Crystal	Space group	System	Theory	Result
Cr2Se2Te	-	isolated sheet	r2SCAN+rVV10	net magnetic moment 1.20 μB/atom
HfZrSe2Te2	No. 8	1/1 SL	PBE+D3(BJ)	density 7.081 g/cm³; mean distance to the nearest neighbour 2.735 Å; lattice constant a 14.22 Å; lattice constant b 3.803 Å; lattice constant c 6.591 Å; β of the conventional cell 116.0 °